* Ta (P4_2/mnm, no. 136), Co on a lattice site, the lowest of the inequivalent sites: optB86b-vdW on r2SCAN geometries (remark: not checked against measurements) solution energy (against bulk Co) -0.38 eV
* single Mg atom inserted into the a-Si:H network at 10 at.% H, charge +1, Fermi level at mid-gap, mean over cells' lowest sites: HSE06 on r2SCAN geometries (remark: not checked against measurements; a learned potential made the glass; charge or spin leaves the guest in some cells; the glass settled further in some cells) solution energy (against a free Mg atom) -1.24 eV